DFT results

| Compound | Case | Method | Remark | Result |
|---|---|---|---|---|
| the gas-phase reaction CHCOH → CHCO + H | - | a collision-limit estimate on r2SCAN-D4//PBE0-D3(BJ) with Lindemann falloff | not checked against measurements | log₁₀ kub (s⁻¹), upper bound at T = 300 °C and p(N2) = 100 Pa -10.6 |
| nitrogen-doped SiGe (F-43m) with a dopant concentration of 8.7×10²⁰ atoms/cm³ (3.7% of the silicon replaced) | ordered alloy, periodically repeated neutral dopants, lattice constants fixed at the undoped r2SCAN values, no SOC | LAK on r2SCAN geometries | not checked against measurements | EV(doped) − EV(undoped) with the host cores aligned -0.048 eV; VBM spectral weight 94 %; N character of the VBM 1.6 %; ΔE_CBM (doped minus undoped, host cores aligned) -0.020 eV; remaining spectral weight at the bottom of the conduction band 92 %; atom-projected weight of N at the conduction band edge EC 3.8 % |